Simulation summary

Within hybrid DFT (HSE06), oxygen interstitial close to the amorphous Al₂O₃/amorphous SiO₂ interface (site 2.0 Å deep on the a-Al₂O₃ side of interface 1, coordination 1 Al + 1 O for q = +1, 3 Al for q = -2, EF at the a-Al₂O₃ VBM, chemical potential from molecular O₂) (remark: one site in one model; not checked against measurements) is found to have a formation energy of the +1 charge state of -0.10 eV.
diffusion of the interstitial N along the Σ5 (310)[001] symmetric tilt grain boundary in fluorite NiSi2 was studied in DFT-PBEsol (remark: not checked against measurements), where its segregation energy relative to the same defect in bulk NiSi₂ (negative = favourable) equals -1.76 eV.
The Li–Al complex (Li_{Mg}–Al_{Mg}) in MgO (q = 0) was studied in DFT (r2SCAN) (remark: such values missed their lab check), where its initial-state O 1s core-level binding-energy shift relative to the perfect crystal, averaged over 2 atoms 1.4 Å from the defect center equals 0.09 eV, its initial-state O 1s core-level binding-energy shift relative to the perfect crystal, averaged over 2 atoms 2.5 Å from the defect center equals 0.43 eV, its initial-state O 1s core-level binding-energy shift relative to the perfect crystal, averaged over 2 atoms 2.6 Å from the defect center equals -0.45 eV, its ΔEB(O 1s) w.r.t. perfect bulk (initial-state approx., 1 atom, 3.2 Å from defect center) equals 0.38 eV, its initial-state ΔEB(O 1s) w.r.t. perfect crystal (avg. of 2 atoms at r = 3.3 Å from defect center, lower-valued of 2 site types at this r) equals -0.41 eV and its initial-state ΔEB(O 1s) w.r.t. perfect crystal (one atom at r = 3.3 Å from defect center, higher-valued of 2 site types at this r) equals 0.39 eV.
Within LAK on r²SCAN geometries, a Zn atom (bonded to 4 O; 3.40 Å from the defect) at interstitial H (charge -1; as a hydroxyl; nearest metals Zn at 2.2 Å, In at 2.5 Å, Zn at 2.5 Å, Zn at 2.6 Å and Zn at 2.7 Å) in amorphous In-Zn mixed oxide with a molar In-to-Zn ratio of 1:2 (remark: such values missed their lab check; a learned potential made the glass; it may ionize in a larger cell; metals trap two of the electrons, and in HSE06 such forms are almost never as stable as charge +1; includes a lasting rearrangement of the glass) is found to have a ⁶⁷Zn quadrupole coupling constant (C_Q) of 41.2 MHz.
Within binary-encounter-Bethe (BEB) theory on G0W0 levels//ωB97X-D3(BJ), gaseous Au(PH3) (name: (phosphine)gold) (remark: not checked against measurements) is found to have an electron-impact total ionization cross section (TICS) at 50 eV of 12.4 Å², an electron-impact total ionization cross section (TICS) at 70 eV of 12.6 Å², an electron-impact total ionization cross section (TICS) at 100 eV of 12.0 Å², an electron-impact total ionization cross section (TICS) at 200 eV of 9.38 Å², an electron-impact total ionization cross section (TICS) at 500 eV of 5.48 Å² and an electron-impact total ionization cross section (TICS) at 1000 eV of 3.31 Å².
Within LAK on r²SCAN geometries, an In atom (bonded to 6 O at 2.08 to 2.31 Å) in amorphous multicomponent oxide with In, Ga and Zn cations in a mole ratio of 3:2:1 (pristine, quenched model 5) (remark: such values missed their lab check, which had only other elements; a learned potential made the glass) is found to have a C_Q(¹¹⁵In) of 229 MHz.
the reaction ZrCpCl3(g) + 2 SiH3N(CH3)2(g) → ZrSi2(s) + CpH(g) + 2 CH3NCH2(g) + 2 H2(g) + 3 HCl(g) was studied in RPBE//rev-vdW-DF2 (remark: this method missed its lab check, putting depositions too far uphill), where its ΔE_rxn (electronic) equals 5.76 eV, its Gibbs reaction energy at 200 °C, all gases at 1 bar each equals 2.35 eV, its Gibbs reaction energy at 300 °C, all gases at 1 bar each equals 1.73 eV and its Gibbs reaction energy at 400 °C, all gases at 1 bar each equals 1.11 eV.
Within HISS, a native Te interstitial (Teᵢ) in CdTe (spin state with total moment 1 μB for defect charge +1 and 0 μB for defect charge 0) (remark: from an extrapolated curve; such barriers missed their lab check, and real ones can be far lower) is found to have a classical barrier for hole capture at charge state 0 (configuration-coordinate diagram) of 0.03 eV.